At the PBEsol level, Mn2N (P63/mmc) (at 6 GPa) shows an atomic volume of 8.3 Å³ per atom.
According to PET-MAD-S 1.6 (machine-learned potential), monoclinic La₃Y₃Bi₃Te₂Se (Cm) (at 3 GPa) has an atomic volume of 30.3 Å³ per atom.
At the r2SCAN+D3(BJ)-ATM level, CdGa4P4Te (R3m) shows an atomic volume of 22.3 Å³ per atom.
At the r²SCAN level, cubic TaRuBi (F4̄3m) shows an atomic volume of 20.5 Å³ per atom.
According to PET-OMat-S (machine-learned potential), La2MnO2 (I4/mmm) (remark: not the ground state; doubtful: it relaxed to a cell whose proportions differ from the given one's by over 8%) has an atomic volume of 24.5 Å³ per atom.
At the optB88-vdW level, monoclinic Ba₃Hf₂TiP₆ (C2/m) shows an atomic volume of 24.1 Å³ per atom.
According to optB86b-vdW, SrCaBr2 (R-3m) has an atomic volume of 38.4 Å³ per atom.
At the PBEsol level, tetragonal CsCuC₂ (P4₂/mmc) (+0.75% uniaxial strain along [110]) shows an atomic volume of 27.2 Å³ per atom.